| Formula | Symmetry | Method | Result |
|---|---|---|---|
| triclinic C₇H₁₃ClN₂O | No. 2 | r2SCAN with spin–orbit coupling | valence spin splitting 0.00 meV; valence spin splitting coefficient α 0.00 eV Å; conduction spin splitting 0.00 meV; conduction spin splitting coefficient α 0.00 eV Å |
| Hf3O3N2 | Cm | r2SCAN with spin–orbit coupling | valence spin splitting 80 meV; conduction spin splitting 20 meV; conduction spin splitting coefficient α 0.09 eV Å |
| K5ScO4 | Pmmn | r2SCAN with spin–orbit coupling | valence spin splitting 0.00 meV; valence spin splitting coefficient α 0.00 eV Å; conduction spin splitting 0.00 meV; conduction spin splitting coefficient α 0.00 eV Å |
| Cs3PO4 | Pnma | r2SCAN with spin–orbit coupling | valence spin splitting 0.00 meV; valence spin splitting coefficient α 0.00 eV Å; conduction spin splitting 0.00 meV; conduction spin splitting coefficient α 0.00 eV Å |